When an ordered alloy with O on 1 of 16 Ge sites in Ge (space group Fd-3m) (neutral Ge15O cell of symmetry Imm2, in tension along [111], other stresses relaxed) is calculated with DFT (r2SCAN) (remark: the cell distorts with no load, and only one orientation of that was followed), the volumetric strain at a tensile strain of 1% is 0.7 %, the volumetric strain at a tensile strain of 2.5% is 1.8 %, the volumetric strain at a tensile strain of 5% is 3.6 %, the volumetric strain at a tensile strain of 7.5% is 5.6 %, the volumetric strain at a tensile strain of 10% is 7.8 % and the volumetric strain at a tensile strain of 12.5% is 9.7 %.
We ran DFT (r2SCAN) on a Ga atom (bonded to 5 O; to 4 O without the defect; 3.72 Å from the defect) at interstitial H (charge +1; as a hydroxyl; nearest metals Ga at 2.5 Å, In at 2.7 Å, In at 2.9 Å, Zn at 3.1 Å and Ga at 3.1 Å) in amorphous In-Ga-Zn oxide (In:Ga:Zn = 2:3:1) (remark: such values missed their lab check; a learned potential made the glass) and found that its quadrupole interaction constant C_Q of the ⁷¹Ga nucleus is 10.7 MHz and its electric field gradient asymmetry parameter is 0.84.
We ran r2SCAN+rVV10 on the reaction Hf-O + CH3OH → Hf-OCH3 + H-O of one molecule with one Hf-O bond in amorphous HfSiO4 (at one 2 Å bond picked for a low transition state, with the attacked Hf bonded to 6 O, and the leaving O to 1 Si and 1 Hf at an angle of 164° to the bond, at the transition state) (remark: a learned potential made the glass; other bonds change too) and found that its Bader charge on Hf at the site of attack is 2.67 e, its net atomic charge of the leaving O from Bader analysis is -1.50 e, its Bader charge on the O atom of the molecule is -1.24 e and its Bader charge of the transferred hydrogen is 0.63 e.
When an O atom (neighbours Zn at 1.96 Å (which has 4 O), Zn at 1.96 Å (4 O), Zn at 2.01 Å (4 O), Zn at 2.02 Å (4 O)) in amorphous Ga-Zn oxide (Ga:Zn = 1:5) (defect-free, quenched sample 7, 1 eV broadening, energy scale calibrated to ZnO's measured peak) is calculated with r2SCAN with half a core hole (remark: such values missed their lab check; a learned potential made the glass), the oxygen K-edge photoabsorption onset (defined by σ reaching 0.25 Mb) is 531.63 eV, the normalized first moment of the O K-edge XAS spectrum over 528–548 eV is 539.15 eV, the X-ray absorption peak energy E_p (O K edge, 1st of 3 peaks) is 534.3 eV, the O K-edge NEXAFS peak energy (2nd peak out of 3) is 537.9 eV and the photon energy at the 3rd of 3 O K-edge absorption maxima is 544.9 eV.
We ran DFT (r2SCAN) on a free-standing [110] NW (diameter 2.05 nm) of gold (space group Fm-3m) (55 atoms per unit cell) (remark: not checked against measurements) and found that its excess energy with respect to bulk at 0 K is 0.209 eV atom⁻¹ and its excess energy per unit nominal surface area at 0 K is 0.98 J m-2.
We ran LAK on r2SCAN geometries on an O atom (bonded to 1 Ga and 3 Zn; 2.95 Å from the defect) at interstitial H (charge -1; as a hydroxyl; nearest metals Zn at 2.3 Å, Zn at 2.3 Å, Zn at 2.6 Å, Zn at 2.7 Å and In at 2.8 Å) in amorphous In-Ga-Zn-O (In:Ga:Zn = 1:3:6) (remark: such values missed their lab check; a learned potential made the glass; metals trap two of the electrons, and in HSE06 such forms are almost never as stable as charge +1) and found that its nuclear quadrupole coupling constant C_Q of ¹⁷O is -1.51 MHz.
When a single Ta adatom on Rh(110) is calculated with RPBE (remark: the same calculation in r2SCAN+rVV10 missed its lab check on metal adatoms; the adatom is metastable, as it's lower once it enters or rearranges the surface), the E_ad, free-atom reference (negative for exothermic adsorption) is -7.916 eV.
We ran RPBE//rev-vdW-DF2 on CH2CH2OH* on dmpd-precovered Ru(0001) (1.3 dmpd/nm²) (1.59 nm² cell, dmpd: 2,4-dimethylpentadienyl) (remark: the same calculation in rev-vdW-DF2 missed its lab check on clean surfaces) and found that its formation energy referenced to gas-phase CH4, H2O and H2 is 2.69 eV.
When an O atom (neighbours Ga at 1.86 Å (which has 4 O), Ga at 1.91 Å (4 O), Ga at 2.06 Å (4 O); 5.71 Å from the defect) at an O vacancy holding one H (charge 0; as H on metal; the missing O was bonded to 3 Ga; nearest metals Ga at 1.5 Å, Ga at 2.0 Å, Ga at 3.0 Å, Ga at 3.2 Å and Ga at 3.3 Å) in amorphous Ga2O3 is calculated with LAK on r2SCAN geometries (remark: not checked against measurements; a learned potential made the glass; this form is never the stable one in HSE06), the oxygen-17 isotropic hyperfine coupling (HFC) is -187 MHz, the smallest-magnitude ¹⁷O A-tensor principal component is -174 MHz, the ¹⁷O hyperfine principal value (intermediate in magnitude) is -175 MHz and the largest-magnitude principal value of the ¹⁷O hyperfine tensor is -212 MHz.
When H2* → 2 H* on Al/Ir-terminated IrAl(110) at 4.9 I nm⁻² precoverage (1.02 nm² surface supercell) is calculated with r2SCAN+rVV10//rev-vdW-DF2 (remark: the same calculation in rev-vdW-DF2 missed its lab check on clean surfaces' barriers; the clean surface's value is doubtful; it binds differently on the clean surface), the change in transition-state energy from the clean surface, with both energies relative to the gas is 0.97 eV.
When an O atom (bonded to C, and to C of the surface; accepting an H bond from O) of intact adsorbed acetylacetone (enol) on clean diamond C(100)(2×1), symmetric-dimer reconstruction (0.99 nm⁻² coverage) is calculated with r2SCAN+rVV10 (remark: at best metastable, as a reacted form is lower), the O–C bond length is 1.48 Å, the O–C(surf) bond length is 1.43 Å, the length of the hydrogen bond accepted from oxygen, measured between H and the acceptor is 1.78 Å and the height z (z = 0 at the top heavy atom of the adsorbate-free surface) is 1.3 Å.
We ran r2SCAN+rVV10 on a bilayer of GaSe-type GaInSe2 (Se-Ga-In-Se from the bottom) on SnSe2 with its upper layer shifted 5/6 of the cell's long diagonal from AbC CbbC stacking (stacking letters from the bottom up, uppercase anions and lowercase cations, common strained lattice, AbC AccA at a shift of 1/3) (remark: not checked against measurements) and found that its energy relative to AbC AccA stacking is 51.43 meV per unit cell, its vdW gap d_vdW (atomic plane to atomic plane) is 3.615 Å and its electrostatic potential step Δφ across the slab (vacuum above minus below) is -234.6 mV.
We ran hybrid DFT (HSE06) on N replacing O near the interface of an amorphous HfO2 layer on amorphous InGaZn4O7 (within a-HfO2, 1.7 Å beyond interface 2, first shell of 3 Hf) (remark: one site in one model; includes a wider rearrangement of the stack; not converged with the cell's size; this method missed its lab check; includes rebonding) and found that its configuration coordinate displacement ΔQ for the +5/-1 transition is 44.2 amu^½ Å.
We ran HSE06 on r2SCAN geometries on 4H-SiC (space group P6₃mc) with 1.56% of the Si atoms replaced by Zn (7.6×10²⁰ cm⁻³) (periodically repeated neutral dopants, h site coordinated by 4 C, r2SCAN lattice constants of the pristine host, site symmetry 3m, no SOC) (remark: not checked against measurements; another form is close in energy, and other methods may prefer it; the valence band edge is ill-defined) and found that its calculated band center of the lowest spin-minority impurity band in the band gap, measured from the valence band maximum is 0.36 eV, its calculated onset of the lowest minority-spin impurity band in the gap relative to E_VBM is 0.32 eV, its calculated upper band edge of the lowest minority-channel dopant band within the bandgap, referenced to the VBM is 0.53 eV, its filling fraction of the lowest-lying minority-spin impurity band within the gap is 91 %, its share on Zn of the lowest minority-spin impurity band in the gap is 18 % and its projection of the lowest minority-spin in-gap impurity band onto the atoms adjacent to Zn is 42 %.
We ran r2SCAN ΔSCF on r2SCAN+rVV10 geometries on a surface Ni atom (bonded to 6 Al and 4 Ni, and to Cl and W of the adsorbate; level with the adsorbate-free surface's top heavy atom) beside intact adsorbed WCl6 on clean NiAl(110) surface (1.08 nm⁻² coverage) (remark: its lab check passed, but had no case like this; partly dissociated, with a bond stretched by over 18%; may be in another magnetic state; at best metastable, as a reacted form is lower) and found that its Ni 2p3/2 core-level binding energy relative to E_F (calibrated against one experimental peak) is 852.74 eV, its Ni 2p3/2 chemical shift referenced to the substrate's own Ni 2p3/2 line is -0.13 eV, its initial-state contribution to the Ni 2p3/2 core-level shift relative to the substrate peak is 0.00 eV and its Ni 2p3/2 core-level shift from the substrate line (final-state part only) is -0.13 eV.
We ran LAK on r2SCAN geometries on an O atom (bonded to 3 In; to 4 In without the defect; 3.06 Å from the defect) at an O vacancy holding two H (charge 0; as two H on metals; the missing O was bonded to 4 In; nearest metals In at 2.1 Å, In at 2.2 Å, In at 2.4 Å, In at 2.9 Å and In at 3.9 Å) in In2O3 (amorphous) (remark: such values missed their lab check; a learned potential made the glass) and found that its nuclear quadrupole coupling constant C_Q of ¹⁷O is 4.58 MHz.
We ran HSE06 ΔSCF on r2SCAN+rVV10 geometries on an N atom (bonded to 2 C and Hf; one of 2 alike) of intact adsorbed HfCp(NMe2)3 on clean InP(110) surface (0.68 nm⁻² coverage) (remark: its lab check passed, but had no case like this) and found that its N 1s core ionization energy (relative to the vacuum level of the surface with no adsorbate, calibrated using one experimental peak) is 403.31 eV.
We ran hybrid DFT (HSE06) on the silicon vacancy adjacent to silicon-site vanadium in 4H-silicon carbide (energetically preferred configuration in each charge state) (remark: the spin is unsure; not checked against measurements) and found that its V_rel (q = -1, E_F = VBM) is 4.4 Å3, its Ω_rel for q = -1 with E_F at the conduction-band minimum is 4.1 Å3, its biaxial strain coefficient of the formation energy ((001) plane, tensile strain positive) in charge state -1, Fermi energy at the valence-band maximum is -86 meV/%, its strain sensitivity of the defect formation energy under [100] uniaxial tensile stress, signed minimum over orientations (q = -1, Fermi level at VBM) is -63 meV/% and its strain coefficient of the formation energy (tension positive) for uniaxial loading along [100] with free lateral relaxation, most positive over orientations, charge -1, Fermi level at E_V is -20 meV/%.
We ran DD-RSH-CAM on Er incorporated on the Sn sublattice in ordered inverse spinel Zn2SnO4 (space group No. 91) (remark: a charge may not be stable; the carriers may be the host's own; the host's gap may be too wide; this method missed its lab check; 4f levels left out) and found that its (+1/0) donor level above the valence band is 1.87 eV and its (+1/0) donor level below the conduction band is 2.91 eV.
When Li on Ga's site next to Si on Ga's site in wurtzite GaN (space group P63mc) (charge 0, spin 1/2, about Cs symmetry, nucleus: N with 4 Ga at 1.95 to 1.96 Å, 2.99 Å from the atom with the most spin, mean of 2 alike) is calculated with hybrid DFT (HSE06), the isotropic ¹⁴N hfcc is 4.16 MHz, the nitrogen-14 anisotropic hyperfine parameter (A∥ − a)/2 is 2.49 MHz, the C_Q(¹⁴N) is 0.21 MHz, the asymmetry parameter η is 0.29, the atomic spin population (Voronoi partitioning) is 0.043 electrons and the site-projected net spin of s character (PAW sphere) is 0.002 electrons.
When a regular As-As bond with an added Cl atom near the Al2O3/As-terminated In0.5Ga0.5As(001) interface (1.2 Å into the In0.5Ga0.5As from its upper (001) interface with Al2O3, arsenic-terminated (interface 1)) is calculated with hybrid DFT (HSE06) (remark: one site in one model; this method missed its lab check), the 75As isotropic hyperfine interaction at the main spin-bearing atom, charge state +2 is 92.6 MHz.
When an O atom (bonded to 1 In, 1 Ga and 1 Zn; 3.24 Å from the defect) at an O vacancy holding one H (charge -1; as H on metal; the missing O was bonded to 3 In and 1 Zn; nearest metals In at 1.7 Å, Zn at 1.7 Å, In at 2.1 Å, In at 2.5 Å and Ga at 3.6 Å) in InGaZnO4 (amorphous) is calculated with HSE06 on r2SCAN geometries (remark: such values missed their lab check; a learned potential made the glass; it may ionize in a larger cell; metals trap two of the electrons, and in HSE06 such forms are almost never as stable as charge +1), the nuclear quadrupole coupling constant C_Q of ¹⁷O is 4.72 MHz.
When the band of the antisymmetric C-H stretch of CH3 bonded to N (the higher in wavenumber of 2 such; 2 modes per cell) at the reacting site after the step SiMe3(NMe2) → SiMe3* + NMe2* on clean GaAs(110) (1.4 nm² supercell) is calculated with r2SCAN+rVV10 (remark: the product may have lower forms), the intensity-weighted average harmonic wavenumber is 3058 cm^-1, the band position with Morse anharmonic correction is 2927 cm^-1 and the harmonic freq. (deuterated, H → D) is 2262 cm^-1.
We ran harmonic transition-state theory on r2SCAN+rVV10//rev-vdW-DF2 on the reaction Co(iPr-amd)2* → Co(CH3CH(CH3)NC(CH3)NC(CH3)CH3)(iPr-amd)* + H* on Co/Si-terminated CoSi(100) precovered with 20.5 Co per nm² (1.56 nm² cell, iPr-amd: N,N'-diisopropylacetamidinate) (remark: the same calculation in rev-vdW-DF2 missed its lab check on clean surfaces' barriers; the energy of spin polarization is rev-vdW-DF2's; the slab's lower magnetic state isn't used; may be too fast, as any rise to the separated fragments isn't counted; may be off by tenths of an eV, from the treatment of spin; may be bound too weakly, as this method favours another spin) and found that its log10 of the rate constant of the forward reaction in s⁻¹ at 200 °C is 6.9, its log10 of the rate constant of the forward reaction in s⁻¹ at 300 °C is 7.9 and its log10 of the rate constant of the forward reaction in s⁻¹ at 400 °C is 8.7.
When the reaction Si2H6* → SiH3SiH2* + H* on Si-terminated IrSi(011) (axes b < a < c) precovered with 4.4 PF3 per nm² (1.57 nm² surface supercell) is calculated with RPBE//rev-vdW-DF2 (remark: the saddle has no imaginary mode on a rigid slab; the reactant is unbound in this method, so this means little; the top lies below the separated reactants or products), the intrinsic activation energy of the surface step, from the adsorbed reactant is 0.76 eV.
We ran hybrid DFT (HSE06) on an interstitial O atom close to the interface between SiO2 and 4H-SiC(11-20) (within amorphous SiO2, 1.0 Å off interface 2, attached to 2 Si in charge state q = +2, to 2 Si in charge state q = -2) (remark: one site in one model; the defect moves or rebonds away from this site; its depth differs with its charge) and found that its total spin magnetisation in charge state +2 is 0.00 Bohr magnetons, its d_min of the O atom (bond to Si, q = +2) is 1.618 Å and its atomic charge of O in the intrinsic atomic orbital basis, charge state +2 is -0.87 e.
We ran r2SCAN+rVV10 on the reaction P-O + H2S → P-SH + H-O of one molecule with one P-O bond in phosphorus-doped oxide (PSG) with 1 P per 8 Si (Si32P4O74 cell) (in the product formed at one bond taken as typical, 1.56 Å long, attacked P 4-fold coordinated by O, leaving O attached to 1 P and 1 Si at 153° from the bond) (remark: the glass is a bond-switching model) and found that its Bader charge on P at the site of attack is 3.34 e, its net atomic charge of the leaving O from Bader analysis is -1.49 e, its Bader charge on the S atom of the molecule is -0.43 e and its Bader charge of the transferred hydrogen is 0.68 e.
When the etch step (*N)Si(OH)3 + H2O(g) + H2O(g) → *NH + H2O(g) + Si(OH)4(g) (H2O breaking the last Si-N back bond, with a second H2O as the proton's relay; once the site has reacted with 2 H2O) on β-Si3N4(0001) with 6.0 NH2 and 6.0 NH per nm² (1.50 nm² cell) is calculated with HSE06-D3(BJ)//r2SCAN+rVV10 (remark: r2SCAN+rVV10 missed its lab check on barriers), the activation energy from the adsorbed state is 1.97 eV, the relative TS energy (separated reactants = 0) is 0.76 eV and the reverse activation energy relative to the adsorbed products is 2.26 eV.
When germanium-site ruthenium (RuGe) in rutile germania (space group P4_2/mnm) (charge +1, spin 3/2, about D2h symmetry, nucleus: O with 3 Ge at 1.88 to 1.91 Å, 3.45 Å from the atom with the most spin, mean of 4 alike) is calculated with r2SCAN on HSE06 geometries (remark: in a test radical the isotropic part was over 25% off the all-electron value), the isotropic ¹⁷O HFCC is -3.01 MHz and the anisotropic part b of the ¹⁷O hyperfine interaction (A∥ = a_iso + 2b) is -0.72 MHz.
When TaSi2 (space group P6222) (C40 structure, in tension along [2-1-10], other stresses relaxed) is calculated with DFT (r2SCAN), the true stress at 1% tensile strain is 3.44 GPa, the true stress at 2.5% tensile strain is 8.13 GPa, the true stress at 5% tensile strain is 14.8 GPa, the true stress at 7.5% tensile strain is 20.2 GPa, the true stress at 10% tensile strain is 24.3 GPa and the true stress at 12.5% tensile strain is 27.2 GPa.
We ran B3LYP-D4/C-PCM with 12 explicit outer waters on the [Ce(C3H6NO2)(H2O)7]²⁺ complex in water (capped square antiprismatic, doublet, ligand bound by 1 amine N and 1 carboxyl O; ligand, in any protonation state: L-alaninate) and found that its mean coordination bond length ⟨Ce–O(carboxyl)⟩ is 2.461 Å, its mean coordination bond length ⟨Ce–N(amine)⟩ is 2.686 Å, its mean cerium–oxygen distance for inner-sphere water ligands is 2.652 Å, its hydrogen-bond number N_HB (donor: solute, acceptor: outer waters) is 14 and its total number of HBs accepted from the outer solvating waters is 7.
When the In-O bond-breaking step in wet etching of In2O3 (modeled by the In(OH)F(H2O)-OIn(OH)2(H2O) cluster) by liquid water (hydrolysis pathway, in pure water, 3 extra water molecules treated explicitly) is calculated with LC-ωPBE-D3(BJ)/SMD//B3LYP-D4 (remark: this method missed its lab check; the metal has fewer neighbors than in many solids, so may react far more easily than its film; the metal may hold too few waters; ωB97M-V's barriers on metals are below measured ones; forms with a further bridge, which can be much lower, were left out), the Gibbs free energy barrier at 25 °C (largest rise from the reactants or any preceding minimum) is 33.9 kJ/mol and the log10(k_Eyring/s⁻¹) per bond at 25 °C in pure water is 6.8.